{"compound": "SbSeBr", "space_group": "Pnma", "method": "HSE06+D3", "energy of formation [eV per atom]": -0.46}
{"compound": "NaMg2PCl2", "space_group": "P-3m1", "method": "G0W0 with the Bethe-Salpeter equation (from r2SCAN)", "remark": "estimated for the indirect exciton, with the direct one at 4.04 eV", "calculated optical gap by G0W0 and the Bethe-Salpeter equation [eV]": 3.82}
{"compound": "CeIrGa", "space_group": "P-62m", "method": "r²SCAN", "shear modulus [GPa]": 41, "Young's modulus [GPa]": 112}
{"compound": "K3BiO4", "space_group": "I-42m", "method": "PBE", "energy of formation [eV per atom]": -1.27}
{"compound": "potassium iron(II) fluoride", "space_group": "Cmmm", "method": "PBEsol+U+V", "d share of the valence-band top by PBEsol+U+V [%]": 82, "mean U by linear response [eV]": 6.84, "mean V to the ligands by linear response [eV]": 1.36}
{"compound": "La2Mn2O3S2", "space_group": "I4/mmm", "system": "start: HSE06", "method": "DFT (HSE06)", "band gap of the HSE06 run from which G0W0 starts [eV]": 2.68}
{"compound": "RhSbS", "space_group": "P213", "method": "r²SCAN", "energy of formation [eV per atom]": -0.68}
{"compound": "magnetite (iron(II,III) oxide)", "measured": "formation enthalpy = -1118 kJ/mol (cubic)", "method": "PBE", "energy of formation [eV per atom]": -1.26}